Computed values

Ta4N3 [I4/mmm], ordered alloy by r2SCAN meta-GGA => mean net Bader charge per Ta atom 1.41 e, mean net Bader charge per N atom -1.89 e
Ca-Ta co-doped m-ZrO2 (P21/c), 3.12 cat% Ca and 6.25 cat% Ta, zero external stress, random alloy modelled by one Zr29Ta2CaO64 SQS by r2SCAN+rVV10 => Q_Bader(Ta), mean 3.04 e, Q_Bader(Zr), mean 2.68 e, Q_Bader(Ca), mean 1.58 e, Q_Bader(O), mean -1.33 e
Pca2₁ ZrO2 with Sr on 3.12% and Ta on 6.25% of the cation sites, zero external stress, random alloy modelled by one Zr29Ta2SrO64 SQS by r2SCAN+rVV10 => Q_Bader(Ta), mean 3.04 e, Q_Bader(Zr), mean 2.69 e, Q_Bader(Sr), mean 1.59 e, Q_Bader(O), mean -1.34 e
TaSi2 [P6222] by r2SCAN meta-GGA => mean net Bader charge per Ta atom 0.93 e, mean net Bader charge per Si atom -0.47 e
antipolar orthorhombic (Pbca) HfO2 with Ta on 12.5% of the cation sites and compensating vacancies on 3.12% of the cation sites, stress-free, one quasi-random Hf27Ta4O64 cell by r2SCAN+rVV10 => Q_Bader(Ta), mean 3.02 e, Q_Bader(Hf), mean 2.73 e, Q_Bader(O), mean -1.34 e
polar Pca2₁ phase of Hf0.5Zr0.5O2 with 6.25 cat.% Ta and N on 3.12% of anion sites, zero external stress, random alloy modelled by one Hf15Zr15Ta2O62N2 SQS by r2SCAN+rVV10 => Q_Bader(Ta), mean 2.95 e, Q_Bader(Hf), mean 2.73 e, Q_Bader(Zr), mean 2.68 e, Q_Bader(O), mean -1.35 e, Q_Bader(N), mean -1.64 e
Mg-Ta co-doped m-ZrO2 (P21/c), 3.12 cat% Mg and 6.25 cat% Ta, zero external stress, random alloy modelled by one Zr29Ta2MgO64 SQS by r2SCAN+rVV10 => Q_Bader(Ta), mean 3.04 e, Q_Bader(Zr), mean 2.68 e, Q_Bader(Mg), mean 1.78 e, Q_Bader(O), mean -1.34 e